Computed values

compound  case  theory  remark  −(1/N)(dE/dx)_n at E = 218 eV [eV Å²]  −(1/N)(dE/dx)_n at E = 655 eV [eV Å²]  −(1/N)(dE/dx)_n at E = 2184 eV [eV Å²]  −(1/N)(dE/dx)_n at E = 6553 eV [eV Å²]
an isolated pair of neutral Lu and Pb atoms  lowest electronic state found, classical scattering by the repulsive part of the potential, Pb striking Lu at rest, by laboratory energy  scalar-relativistic r2SCAN  not checked against measurements  640  1240  2430  4270